Simulation summary

We ran r²SCAN+rVV10//rev-vdW-DF2 on MoCl* dissociation to Mo* and Cl* on the Mo(321) surface (remark: the same calculation in rev-vdW-DF2 missed its lab check) and found that its forward activation barrier from the adsorbed reactant is 0.30 eV.
We ran HSE06 + Boltzmann transport with a constant relaxation time on cubic CdAg$_2$Mg (Fm$\bar{3}$m) (relaxed using the r2SCAN functional) (remark: the same calculation in r2SCAN missed its lab check on Hall coefficients for a constant mean free path) and found that its ordinary R$_H$ at 295 K (low-field limit, negative if electron-like) is 0.153 ×10⁻¹⁰ m³/C.
When the gas-phase reaction Ag(dmae) → Ag + dmae (dmae: 2-dimethylaminoethoxo) is calculated with a collision-limit estimate on PBE0-D3(BJ) (remark: not checked against measurements), the log10(k∞,max/s⁻¹) at 200 °C is -3.5, the log10(k∞,max/s⁻¹) at 300 °C is 0.1 and the log10(k∞,max/s⁻¹) at 400 °C is 2.6.
We ran ωB97M-V//r²SCAN+rVV10 on the reaction O-H* + MoOCl4 → O-MoOCl3* + HCl on amorphous SiO2 with 4.1 OH per nm² (1.45 nm² cell) (remark: r2SCAN+rVV10 missed its lab check on barriers; one patch of a glass that a learned potential made; the slab has a lower form) and found that its energy barrier with respect to the adsorbed state is 0.65 eV and its energy of the transition state with respect to the separated reactants is -0.34 eV.
When the product adduct in the gas-phase ligand-exchange reaction of WF$_6$ with Al(C$_2$H$_5$)$_3$ to give W(C$_2$H$_5$)F$_5$ and Al(C$_2$H$_5$)$_2$F (S = 0) is calculated with PW6B95-D3(BJ)//ωB97X-D3(BJ) (remark: not checked against measurements), the enthalpy relative to the separated reactants at 298 K is -146.9 kJ mol⁻¹.
When an O atom (bonded to 3 Ga at 1.85 to 1.91 Å) in amorphous In-Ga oxide (In:Ga = 1:1) (defect-free, quenched sample 2) is calculated with LAK on r²SCAN geometries (remark: such values missed their lab check; a learned potential made the glass), the electric quadrupole coupling constant C_Q of the O-17 nucleus is 5.54 MHz.
We ran hybrid DFT (HSE06) on the hydrogen interstitial in corundum (alumina) (defect charge of -1) and found that its smallest eigenvalue of the on-site force-constant matrix of H is 6.6 eV/Å², its H self-force constant in the principal direction of intermediate stiffness is 6.6 eV/Å² and its maximum principal value of the onsite force-constant tensor Φ$_{ii}$ of the hydrogen atom is 17.4 eV/Å².
We ran r²SCAN with semicore states on an O atom (bonded to 2 Ga and 1 Zn at 1.82 to 2.02 Å) in a-InGaZnO (In:Ga:Zn = 1:3:6) (defect-free, melt-quenched sample 1) (remark: such values missed their lab check; a learned potential made the glass) and found that its electric quadrupole coupling constant C_Q of the O-17 nucleus is 4.90 MHz.
We ran a collision-limit estimate on ωB97M-V//PBE0-D3(BJ) on the gas-phase reaction Hf(OMe)4(OH2) → Hf(OMe)4 + H2O (remark: not checked against measurements; at the collision or kT/h limit) and found that its log10(k∞,max/s⁻¹) at 400 °C is 13.1.
We ran transition-state theory on ωB97M(2)//PBE0-D3(BJ) on the gas-phase reaction NiCl2 + SiH4 → NiHCl + SiH3Cl (remark: not checked against measurements; the saddle lies below the separated products; the program warned about an electronic state; oxidative addition wasn't searched) and found that its log10 of the pseudo-first-order rate constant in s⁻¹ at 100 Pa of co-reactant and 200 °C is -1.8, its log10 of the pseudo-first-order rate constant in s⁻¹ at 100 Pa of co-reactant and 300 °C is -0.7 and its log10 of the pseudo-first-order rate constant in s⁻¹ at 100 Pa of co-reactant and 400 °C is 0.1.
When Cr on Nb's site in ferroelectric LiNbO3 (R3c) is calculated with hybrid DFT (HSE06) (remark: less sure for a partly filled d or f shell; a charge may not be stable; the host's gap is unsure; this method missed its lab check), the charge-state transition level (+/0) referenced to the VBM is 1.87 eV, the charge-state transition level (+/0) under the CBM is 3.36 eV, the charge-state transition level (0/-) referenced to the VBM is 2.07 eV, the charge-state transition level (0/-) under the CBM is 3.16 eV, the charge-state transition level (-/2-) referenced to the VBM is 2.27 eV and the charge-state transition level (-/2-) under the CBM is 2.96 eV.
We ran binary-encounter-Bethe (BEB) theory on Hartree-Fock orbitals with an ωB97M-V threshold on gaseous InMe(NH2) (name: amido(methyl)indium) (remark: not checked against measurements) and found that its Maxwellian-averaged ionization rate coefficient at an electron temperature of 2 eV is 6.4e-16 m³/s, its Maxwellian-averaged ionization rate coefficient at an electron temperature of 3 eV is 3.6e-15 m³/s, its Maxwellian-averaged ionization rate coefficient at an electron temperature of 5 eV is 1.8e-14 m³/s and its Maxwellian-averaged ionization rate coefficient at an electron temperature of 10 eV is 7.7e-14 m³/s.
We ran ωB97M-V//r²SCAN+rVV10 on bis(ethylcyclopentadienyl)ruthenium adsorbed on a full inhibitor layer of (dimethylamino)trimethylsilane (bound by SiMe3(NMe2) + H* → SiC3H9* + C2H7N; 3.0 per nm²), less one molecule per cell, on hydroxylated monoclinic ZrO2(-111), with 4.5 bridging OH per nm² (1.33 nm² cell) (remark: not checked against measurements) and found that its E$_{ads}$ of the molecule (negative = bound) is -1.27 eV.
When the Ti vacancy on Si/Ti-terminated Mn5Si3-type Ti5Si3(10-11) (ideal cut, lowest-energy termination) is calculated with DFT (PBEsol) (remark: not checked against measurements; uses lower magnetic states in which it wasn't relaxed), the effective formation energy (stoichiometric bulk reference, 300 °C) is 0.34 eV.
We ran PBE0-D3(BJ) on the gas-phase reaction WCl5 + H2O → WCl4(OH) + HCl (remark: not checked against measurements; spin-orbit coupling is treated only roughly) and found that its reaction enthalpy at 298 K is -6.0 kJ mol⁻¹ and its ΔS$_{rxn}$ at 298 K and 1 bar is 8 J/(mol K).
We ran rev-vdW-DF2 on the reaction N(CH3)2* + HI* → HN(CH3)2* + I* on W(110) and found that its breaking I-H bond distance at the TS is 1.73 angstrom, its length of the forming N-H bond in the transition state is 2.18 angstrom, its imaginary frequency of the transition state (magnitude, rigid slab) is 378 1/cm, its net Bader charge on the adsorbate in the activated complex is -0.47 e and its ZPE(TS) − ZPE(reactant state) is 0.00 eV.